Calculated properties

| compound | case | theory | remark | log10 of the rate constant in s⁻¹ at 400 °C | log10 of the rate constant in s⁻¹ at 600 °C | log10 of the rate constant in s⁻¹ at 800 °C | log10 of the rate constant in s⁻¹ at 1000 °C |
|---|---|---|---|---|---|---|---|
| otherwise adsorbate-free Si0.5Ge0.5(001) 2×1 surface, epitaxially strained to Si (−2.0%) | reaction CH2* → CH* + H* (decomposition of an adsorbed fragment; the group's H moves to a surface Ge atom that is bonded to its site) bridging neighbouring atoms of two dimers in one row (Si and Si), surface cell area 2.36 nm² | transition-state theory on rev-vdW-DF2//r2SCAN+rVV10 | r2SCAN+rVV10 missed its lab check on barriers; a state with two lone dangling bonds may have a lower, spin-polarized form; one random arrangement of the alloy; other bonds change too; the path was followed in a higher electronic state | 0.1 | 3.2 | 5.2 | 6.5 |